DFT results

| Formula | Symmetry | Functional | Mean distance from the As site to its 6 nearest neighbours [Å] |
|---|---|---|---|
| BaAgAsSe3 | P21/m | DFT-r2SCAN | 2.795 |
| BiAsTe<sub>3</sub> | No. 11 | DFT-PBEsol | 2.897 |
| Sn<sub>2</sub>As<sub>2</sub>Te<sub>5</sub> | No. 8 | DFT-r2SCAN | 3.010 |
| Ba<sub>2</sub>Ag<sub>5</sub>AsSe<sub>5</sub>S | No. 8 | DFT-r2SCAN | 2.832 |
| AuAsO<sub>2</sub> | No. 11 | DFT-PBEsol | 2.251 |